NbRh [P4/mmm, #123], (101) slab, 9.1 Å thick; r2SCAN meta-GGA; electronic DOS in a window of about ±0.2 eV centered on the Fermi energy: 0.885 states/eV per atom
Cd5HgSeTe5 [P3m1, #156], neutral vacancy on the Cd sublattice (VCd) (site 5 of 5), pure-element reservoirs, 36-atom supercell; DFT-LDA (remark: doubtful: it includes the strain energy of another functional's geometry); ΔEf: 2.93 eV